DFT results

1. planar-constrained hexagonal h-AlN with 41.7% of the cations replaced by Sc, film constrained in plane to the (0001) net of the wurtzite phase, equibiaxial strain -3%, alloy modeled by one Al28Sc20N48 SQS: HSE06 on r2SCAN+rVV10 geometries (remark: not checked against measurements) ΔE vs. wurtzite film 394.8 meV per formula unit
2. (0001) surface of β-Si3N4 with NH2 and NH coverages of 6.0 and 6.0 nm⁻², surface N atom (bonded to 2 H and Si, and to Zr of the adsorbate; donating an H bond to N; level with the adsorbate-free surface's top heavy atom) beside intact adsorbed ZrCl4, adsorption density 0.67 nm⁻²: PBEsol ΔSCF on r2SCAN+rVV10 geometries (remark: its lab check passed, but had no case like this) BE(N 1s) relative to E_vac of the surface prior to adsorption (single-line experimental calibration) 402.58 eV, N 1s BE shift from the substrate signal 2.03 eV
3. hexagonal Ru (P63/mmc, no. 194), Ca replacing Ru at the peak of the γ-surface path for a 1/3[-12-10] displacement on (10-10): r2SCAN Q_Bader(Ca), site nearest the fault plane 1.18 e, nearest-neighbor distance of Ca on the site nearest the fault plane 2.571 Å, Q_Bader(Ca), far from the fault 1.14 e, d_NN(Ca) far from the fault 2.737 Å, relaxation volume at a bulk-like site far from the fault plane 8.1 Å3
4. V_O + NH near the interface of a-SiO2 on a-InGaZnO4 (model no. 2), 0.5 Å from interface 1 on the amorphous InGaZnO4 side: HISS (remark: one site in one model; includes a wider rearrangement of the stack; a lower structure may be missing; not checked against measurements) binding energy of NH relative to the free radical (Fermi energy at the centre of the band gap of amorphous InGaZnO4, positive if favourable) 2.37 eV